Computed values

## rhombohedral CaPdF₆(01-12)/orthorhombic Si₂N₂O(010), fit 2
r²SCAN+rVV10 results
W_sep: 1.86 J/m²
d_min (film–substrate): 1.58 Å
interface dipole barrier: 1.39 eV

## rhombohedral GeTe(11-20)/cubic GaSb(110)
r²SCAN+rVV10 results
W_sep: 0.860 J/m²
d_min (film–substrate): 2.72 Å
interface dipole barrier: 0.139 eV

## P63/mmc Na3As(10-11) on Fm-3m RbBr(100)
r²SCAN+rVV10 results
W_sep: 0.318 J/m²
d_min (film–substrate): 2.92 Å
interface dipole barrier: 0.525 eV

## Fm-3m CaO(100) on R-3 CaSnF6(11-20)
r²SCAN+rVV10 results
W_sep: 0.773 J/m²
d_min (film–substrate): 2.00 Å
interface dipole barrier: -1.16 eV

## cubic MgSe(100)/rhombohedral Bi₂Te₃(0001)
r²SCAN+rVV10 results
W_sep: 0.316 J/m²
d_min (film–substrate): 3.32 Å
interface dipole barrier: 0.0514 eV

## P-3m1 CaMg2As2(0001) on P-3m1 MgI2(0001)
r²SCAN+rVV10 results
W_sep: 0.266 J/m²
d_min (film–substrate): 3.18 Å
interface dipole barrier: 0.696 eV

## fcc Ag(100)/orthorhombic RuP₂(101)
r²SCAN+rVV10 results
remark: this method failed a lab check: work of separation
W_sep: 2.33 J/m²

## cubic TiRu(100)/mullite-type Bi₂Al₄O₉(010)
r²SCAN+rVV10 results
remark: this method failed a lab check: work of separation
W_sep: 3.02 J/m²

## hexagonal MnAs(10-10)/hexagonal Mg(0001)
r²SCAN+rVV10 results
W_sep: 1.39 J/m²
d_min (film–substrate): 2.52 Å
contact potential difference Φ(MnAs) − Φ(Mg): 1.05 eV

## trigonal SnS₂(0001)/rhombohedral RbPrSe₂(10-14)
r²SCAN+rVV10 results
W_sep: 0.306 J/m²
d_min (film–substrate): 3.43 Å
interface dipole barrier: 0.520 eV

## L12 Ni₃Si(110)/cubic KZnF₃(110)
r²SCAN+rVV10 results
remark: this method failed a lab check: work of separation
W_sep: 1.08 J/m²

## β-Mo₂N(101)/HfO₂(011) [Pbca]
r²SCAN+rVV10 results
remark: this method failed a lab check: work of separation
W_sep: 2.47 J/m²